Calculated properties

amorphous multicomponent oxide with In, Ga and Zn cations in a mole ratio of 2:3:1, In atom (neighbours O at 2.02, 2.09, 2.10, 2.11 and 2.48 Å; nearest metal Ga at 3.13 Å; 5.6 Å from the defect) at an O vacancy holding one H (charge 0; as H on metal; the missing O was bonded to 1 In, 2 Ga and 1 Zn; nearest metals Ga at 1.9 Å, Zn at 2.1 Å, Ga at 2.5 Å, In at 2.7 Å and Ga at 3.3 Å)
functional: LAK on r2SCAN geometries
remark: not checked against measurements; a learned potential made the glass; it may ionize in a larger cell; the isotropic part lacks core polarization; this form is never the stable one in HSE06
isotropic hyperfine constant A_iso of ¹¹⁵In: 166 MHz
smallest-magnitude eigenvalue of the In-115 hyperfine matrix: 162 MHz
¹¹⁵In hyperfine interaction along the principal axis of second-strongest coupling: 162 MHz
largest-magnitude principal value of the ¹¹⁵In hyperfine tensor: 174 MHz

amorphous In-Ga-Zn oxide (In:Ga:Zn = 1:2:1), In atom (neighbours O at 2.09, 2.12, 2.13, 2.16 and 2.34 Å; nearest metal Ga at 3.06 Å; 4.86 Å from the defect) at an O vacancy holding one H (charge 0; as H on metal; the missing O was bonded to 1 In, 1 Ga and 1 Zn; nearest metals Zn at 1.7 Å, Ga at 2.0 Å, In at 2.6 Å, Ga at 3.1 Å and Ga at 3.3 Å)
functional: r2SCAN
remark: not checked against measurements; a learned potential made the glass; it may ionize in a larger cell; this method's Ga and In couplings were 30 to 70% too small in two measured radicals; the isotropic part lacks core polarization; this form is never the stable one in HSE06
isotropic hyperfine constant A_iso of ¹¹⁵In: 269 MHz
smallest-magnitude eigenvalue of the In-115 hyperfine matrix: 267 MHz
¹¹⁵In hyperfine interaction along the principal axis of second-strongest coupling: 268 MHz
largest-magnitude principal value of the ¹¹⁵In hyperfine tensor: 272 MHz

amorphous multicomponent oxide with In, Ga and Zn cations in a mole ratio of 2:1:1, In atom (neighbours O at 2.02, 2.07, 2.08 and 2.27 Å; H at 2.44 Å; nearest metal Zn at 2.97 Å; 2.26 Å from the defect) at an O vacancy with one H 2.0 Å away (charge 0; as H on metal; the missing O was bonded to 1 In, 1 Ga and 1 Zn; the metals nearest to the vacant site are Ga at 1.7 Å, In at 2.3 Å, Zn at 2.6 Å, Zn at 2.9 Å and Ga at 3.4 Å)
functional: r2SCAN
remark: not checked against measurements; a learned potential made the glass; this method's Ga and In couplings were 30 to 70% too small in two measured radicals; the isotropic part lacks core polarization; this form is never the stable one in HSE06
isotropic hyperfine constant A_iso of ¹¹⁵In: 97.0 MHz
smallest-magnitude eigenvalue of the In-115 hyperfine matrix: 75.0 MHz
¹¹⁵In hyperfine interaction along the principal axis of second-strongest coupling: 77.0 MHz
largest-magnitude principal value of the ¹¹⁵In hyperfine tensor: 137 MHz

amorphous InGaZnO4 (cooled at 3 K/ps), In atom (neighbours O at 2.06, 2.08, 2.14, 2.22 and 2.34 Å; nearest metal Ga at 3.03 Å; 4.93 Å from the defect) at an O vacancy holding one H (charge 0; as H on metal; the missing O was bonded to 2 In and 1 Zn; nearest metals In at 1.9 Å, In at 2.1 Å, Zn at 2.1 Å, Ga at 3.3 Å and Zn at 3.4 Å)
functional: HSE06 on r2SCAN geometries
remark: not checked against measurements; a learned potential made the glass; it may ionize in a larger cell; this method's Ga and In couplings were 30 to 70% too small in two measured radicals; the isotropic part lacks core polarization; this form is never the stable one in HSE06
isotropic hyperfine constant A_iso of ¹¹⁵In: 138 MHz
smallest-magnitude eigenvalue of the In-115 hyperfine matrix: 137 MHz
¹¹⁵In hyperfine interaction along the principal axis of second-strongest coupling: 137 MHz
largest-magnitude principal value of the ¹¹⁵In hyperfine tensor: 141 MHz

amorphous InZnO_x (In/Zn = 2/1), In atom (neighbours O at 2.07, 2.13, 2.15, 2.18 and 2.22 Å; nearest metal In at 2.93 Å; 5.6 Å from the defect) at an O vacancy holding one H (charge 0; as H on metal; the missing O was bonded to 3 In; nearest metals In at 1.8 Å, In at 2.3 Å, In at 2.3 Å, Zn at 3.1 Å and In at 3.5 Å)
functional: LAK on r2SCAN geometries
remark: not checked against measurements; a learned potential made the glass; it may ionize in a larger cell; the isotropic part lacks core polarization; this form is never the stable one in HSE06
isotropic hyperfine constant A_iso of ¹¹⁵In: 40.2 MHz
smallest-magnitude eigenvalue of the In-115 hyperfine matrix: 38.6 MHz
¹¹⁵In hyperfine interaction along the principal axis of second-strongest coupling: 38.8 MHz
largest-magnitude principal value of the ¹¹⁵In hyperfine tensor: 43.1 MHz

amorphous multicomponent oxide with In, Ga and Zn cations in a mole ratio of 1:4:1, In atom (neighbours O at 2.04, 2.06, 2.17, 2.22 and 2.57 Å; nearest metal Ga at 3.23 Å; 4.25 Å from the defect) at an O vacancy holding one H (charge 0; as H on metal; the missing O was bonded to 1 In, 1 Ga and 1 Zn; nearest metals In at 1.9 Å, Ga at 1.9 Å, Zn at 2.3 Å, Ga at 3.5 Å and Ga at 3.7 Å)
functional: HSE06 on r2SCAN geometries
remark: not checked against measurements; a learned potential made the glass; it may ionize in a larger cell; this method's Ga and In couplings were 30 to 70% too small in two measured radicals; the isotropic part lacks core polarization; this form is never the stable one in HSE06
isotropic hyperfine constant A_iso of ¹¹⁵In: 849 MHz
smallest-magnitude eigenvalue of the In-115 hyperfine matrix: 843 MHz
¹¹⁵In hyperfine interaction along the principal axis of second-strongest coupling: 846 MHz
largest-magnitude principal value of the ¹¹⁵In hyperfine tensor: 858 MHz